formula & symmetry & theory & result \\
\hline
Nb$_{2}$Mn & No. 140 & HISS & average volume per atom 17.5 Å³ per atom \\
NbCo2Cu & P4/mmm & DFT-PBEsol & frequency of the lowest Γ-point optical mode (negative values denote imaginary frequencies) 156.5 cm^-1 \\